Compound; Symmetry; Functional; Remark; Result
triclinic Na6Nb3O24ScSi6(101) surface; P1, triclinic; r2SCAN meta-GGA; may be polar; E_surf 1.16 J m-2
monoclinic N3O9Yb; P2_1/c, monoclinic; r2SCAN meta-GGA; -; calculated E_gap 0.65 eV